When B33 ZrPd (after r2SCAN structural relaxation, unit cell with a < c < b) is calculated with PBEsol (remark: the lattice has imaginary phonons at 295 K in one or more functionals), the product ρλ of resistivity and mean free path (constant mean free path, along a) is 14.7 ×10⁻¹⁶ Ω m², the product ρλ of resistivity and mean free path (constant mean free path, along b) is 16.8 ×10⁻¹⁶ Ω m², the product ρλ of resistivity and mean free path (constant mean free path, along c) is 19.9 ×10⁻¹⁶ Ω m² and the product ρλ of resistivity and mean free path (constant mean free path, from the conductivity's mean over directions) is 16.9 ×10⁻¹⁶ Ω m². When hexagonal LuCuSi in P6_3/mmc, no. 194 (after r2SCAN structural relaxation) is calculated with LAK, the product ρλ of resistivity and mean free path (constant mean free path, along a) is 21.8 ×10⁻¹⁶ Ω m², the product ρλ of resistivity and mean free path (constant mean free path, along c) is 43.6 ×10⁻¹⁶ Ω m² and the product ρλ of resistivity and mean free path (constant mean free path, from the conductivity's mean over directions) is 26.1 ×10⁻¹⁶ Ω m². When BaOs4Sb12 in Im-3 (r2SCAN structure) is calculated with r2SCAN, the product ρλ of resistivity and mean free path (constant mean free path) is 33.7 ×10⁻¹⁶ Ω m². When α-tungsten carbide is calculated with RPBE (remark: not checked against measurements), the product ρλ of resistivity and mean free path (constant mean free path, along a) is 25.9 ×10⁻¹⁶ Ω m², the product ρλ of resistivity and mean free path (constant mean free path, along c) is 30.1 ×10⁻¹⁶ Ω m² and the product ρλ of resistivity and mean free path (constant mean free path, averaged over directions) is 27.2 ×10⁻¹⁶ Ω m². When pyrite-type platinum dibismuthide (after r2SCAN structural relaxation) is calculated with r2SCAN+SOC (remark: without dispersion, so weakly bound layers or chains may lie too far apart), the product ρλ of resistivity and mean free path (constant mean free path) is 58.3 ×10⁻¹⁶ Ω m². We ran HSE06 on Zr5Pb3 in P63/mcm (r2SCAN structure) and found that its product ρλ of resistivity and mean free path (constant mean free path, along a) is 36.8 ×10⁻¹⁶ Ω m², its product ρλ of resistivity and mean free path (constant mean free path, along c) is 21.6 ×10⁻¹⁶ Ω m² and its product ρλ of resistivity and mean free path (constant mean free path, from the conductivity's mean over directions) is 29.8 ×10⁻¹⁶ Ω m². When ThCr2Si2-type SrRh2As2 (after r2SCAN structural relaxation) is calculated with PBEsol, the product ρλ of resistivity and mean free path (constant mean free path, along a) is 14.5 ×10⁻¹⁶ Ω m², the product ρλ of resistivity and mean free path (constant mean free path, along c) is 15.3 ×10⁻¹⁶ Ω m² and the product ρλ of resistivity and mean free path (constant mean free path, from the conductivity's mean over directions) is 14.7 ×10⁻¹⁶ Ω m². When cubic Mo3Ir in Pm-3n, no. 223 is calculated with PBEsol (remark: not checked against measurements; the phonons aren't converged; the lattice has imaginary phonons at 295 K in one or more functionals), the product ρλ of resistivity and mean free path (constant mean free path) is 8.12 ×10⁻¹⁶ Ω m². We ran PBEsol on MoSn2 in P6222 (r2SCAN structure) and found that its product ρλ of resistivity and mean free path (constant mean free path, along a) is 24.7 ×10⁻¹⁶ Ω m², its product ρλ of resistivity and mean free path (constant mean free path, along c) is 50.5 ×10⁻¹⁶ Ω m² and its product ρλ of resistivity and mean free path (constant mean free path, from the conductivity's mean over directions) is 29.8 ×10⁻¹⁶ Ω m². When tetragonal Pt8In2As in P4/mmm, no. 123 (after r2SCAN structural relaxation) is calculated with HSE06, the product ρλ of resistivity and mean free path (constant mean free path, along a) is 19.8 ×10⁻¹⁶ Ω m², the product ρλ of resistivity and mean free path (constant mean free path, along c) is 30.6 ×10⁻¹⁶ Ω m² and the product ρλ of resistivity and mean free path (constant mean free path, from the conductivity's mean over directions) is 22.5 ×10⁻¹⁶ Ω m². When CsCl-type ScRu is calculated with r2SCAN (remark: not checked against measurements), the product ρλ of resistivity and mean free path (constant mean free path) is 6.52 ×10⁻¹⁶ Ω m². We ran r2SCAN+SOC on L12 HfRh3 (after r2SCAN structural relaxation) and found that its product ρλ of resistivity and mean free path (constant mean free path) is 7.49 ×10⁻¹⁶ Ω m².